Simulation summary

| formula | space group | system | method | remark | surface energy σ [J/m2] |
|---|---|---|---|---|---|
| Na2TlPS4 | I-42m | (100) face, film 3.5 angstroms in thickness | PET-OMat-S (machine-learned potential) | - | 0.27 |
| La4Ag3Cu | P4/mmm | (110) face, film 10.5 angstroms in thickness | LDA | doubtful: it includes the strain energy of another functional's geometry | 0.90 |
| Cs3Ag2Cl3Br2 | I4/mmm | (100) surface, 7.7 Å film | PET-OMAD-S (machine-learned potential) | - | 0.15 |
| HfPdCu | I4mm | (110) face, film 7.1 angstroms in thickness | GGA-PBEsol | - | 1.76 |
| Hf3Fe2Cu | P4/mmm | (110) face, film 10.9 angstroms in thickness | r²SCAN | - | 2.16 |
| Li2CdSiS4 | I-4 | (100) face, film 14.0 angstroms in thickness | HISS | doubtful: it includes the strain energy of another functional's geometry | 0.59 |
| Ti5NbCo6 | Immm | (001) face, film 11.7 angstroms in thickness | GGA-PBEsol | - | 2.42 |
| Y4ZnGa3 | Imm2 | (100) surface, 9.9 Å film | PET-OMAD-S (machine-learned potential) | - | 1.13 |
| InAlAs2 | P3m1 | (11-20) face, film 16.6 angstroms in thickness | LDA | doubtful: it includes the strain energy of another functional's geometry | 0.65 |
| Ti4TaRu | C2/m | (110) face, film 11.6 angstroms in thickness | MACE-MPA-0 (machine-learned potential) | - | 1.99 |
| Cd5STe4 | Imm2 | (100) face, film 6.7 angstroms in thickness | WC | doubtful: it includes the strain energy of another functional's geometry | 0.37 |
| La3Sb | Pm-3m | (111) surface, 8.5 Å film | HSE | doubtful: it includes the strain energy of another functional's geometry | 0.76 |
| Ca3InN3 | P63/m | (0001) face, film 10.0 angstroms in thickness | PET-MAD-S 1.6 (machine-learned potential) | - | 0.62 |
| BaPtZn3 | Cmc21 | (110) face, film 8.1 angstroms in thickness | GGA-PBEsol | - | 0.78 |
| In2GaTe2Se | I4mm | (100) surface, 4.2 Å film | r²SCAN | - | 0.17 |
| Zr2Zn3 | Fdd2 | (100) face, film 9.3 angstroms in thickness | r2SCAN+rVV10 | - | 2.06 |
| TiIr2RhAl4 | R-3m | (11-20) face, film 10.7 angstroms in thickness | LDA | not the ground state; doubtful: it includes the strain energy of another functional's geometry | 1.97 |
| Ca6O5F | C2/m | (010) face, film 15.2 angstroms in thickness | r2SCAN+D3(BJ) | - | 1.43 |
| AuAg4In | Cmmm | (100) face, film 4.1 angstroms in thickness | PET-OMat-S (machine-learned potential) | - | 0.76 |
| Ti2VSi2Ge | Cmmm | (010) face, film 6.4 angstroms in thickness | r2SCAN+rVV10 | doubtful | 1.30 |
| TlMnSbI6 | P312 | (11-20) face, film 15.0 angstroms in thickness | GGA-PBEsol | - | 0.14 |
| Zn5S4Te | I-4 | (100) surface, 8.7 Å film | GGA-PBEsol | - | 0.91 |
| GePbC | P-3m1 | (11-20) face, film 5.8 angstroms in thickness | PET-MAD-S 1.6 (machine-learned potential) | - | 0.96 |
| PdCo2NiGe2 | P3m1 | (11-20) face, film 8.0 angstroms in thickness | optB86b-vdW | doubtful: it includes the strain energy of another functional's geometry | 1.74 |